| Compound | Case | Theory | Remark | Binding energy of occupied level 2 counted down from the HOMO, degenerate levels counted once [eV] | Binding energy of occupied level 3 counted down from the HOMO, degenerate levels counted once [eV] | Binding energy of occupied level 4 counted down from the HOMO, degenerate levels counted once [eV] | Binding energy of occupied level 5 counted down from the HOMO, degenerate levels counted once [eV] | Binding energy of occupied level 6 counted down from the HOMO, degenerate levels counted once [eV] | Binding energy of occupied level 7 counted down from the HOMO, degenerate levels counted once [eV] |
|---|---|---|---|---|---|---|---|---|---|
| gaseous TeCl(OSiMe3) | name: chloro(trimethylsiloxo)tellurium | G0W0@ωB97X-D3(BJ)//ωB97X-D3(BJ) | not checked against measurements | 10.7 | 10.9 | 11.7 | 12.0 | 12.1 | 13.0 |
| gaseous SbCl2(NiPr2) | name: dichloro(diisopropylamido)antimony | G0W0@ωB97X-D3(BJ)//ωB97X-D3(BJ) | not checked against measurements | 9.8 | 11.0 | 11.4 | 11.4 | 11.7 | 12.4 |